## Ba2AuCdPb6 [Amm2]
DFT (r2SCAN) results
volume: 32.8 Å^3/atom

## RhCuBe2 [Fm-3m]
phonons alone in r2SCAN, at 300 K results
r2SCAN electron mean free path at 300 K: 12.2 nm

## Pb5Al2Te8 [P-3m1]
r2SCAN+rVV10 results
volume: 34.1 Å^3/atom

## Zn2GaSbN4 [Pna2_1]
DFT (r2SCAN) results
net spin moment: 0.00 Bohr magnetons per atom

## Li3CuS2 [Ibam]
r2SCAN+D4 results
density: 2.60 g/cm3
formation energy with respect to competing phases: 18 meV/atom

## ordered Mg0.5Cd0.5Br2 [R-3m]
hybrid DFT (HSE06) results
calculated band gap: 4.45 eV

## K2LiVCl6 [Fm-3m]
r2SCAN+rVV10 results
net spin moment: 0.00 Bohr magnetons per atom

## CaRh6Si4 [P-6m2]
isotropic Eliashberg theory in PBEsol results
superconducting critical temperature Tc from the isotropic Eliashberg equations: 0.0 K

## BaAgSn3 [I4mm]
DFT (PBEsol) results
calculated band gap: 0.00 eV

## Y6C3I7 [Cm]
r2SCAN+rVV10 results
E_f: -1.24 eV/atom

## Sr3Hg11Te2 [R-3m], wavelength: 633, thickness: 10
r2SCAN+rVV10 results
color coordinate b*: -6
chroma: 8
fraction of incident solar radiation absorbed by a flat surface: 39 %
visible light transmission (VLT) at 10 nm film thickness: 25 %
hyperbolic bandwidth: 0.35 eV
reflectance difference between polarizations at 633 nm: 0 points

## Ba4Pd3Si5 [R3]
DFT (PBEsol) results
spin polarization of the current (negative for minority spin): 0.0 %